(2×1) phase of H-covered Si(001), band of the twist of GeH2 bonded to two Si (mixed with the wag of GeH2 bonded to two Si; 2 modes per cell) at the reacting site before the step H* + H* → H2(g) (with one atom from each of two neighbouring top atoms that aren't dimerised (GeH-H and GeH-H); each site atom also has an outer H), 2.4 nm² surface cell by PBEsol (remark: not checked against measurements; rough, from few k-points) → infrared band strength per cell, summed over the two in-plane axes 330 km/mol
(101) surface of α-cristobalite SiO2 with 4.9 Q³ silanols/nm², band of the scissor of NH2 bonded to Mo (one mode per cell) at the reacting site after the step O-MoCl4* + NH3 → O-MoCl3(NH2)* + HCl (earlier: MoCl5 binds at O-H and loses Cl as HCl), 1.6 nm² surface cell by rev-vdW-DF2 (remark: not checked against measurements; the product may have lower forms) → surface-normal component of the infrared intensity per cell 0.2 km/mol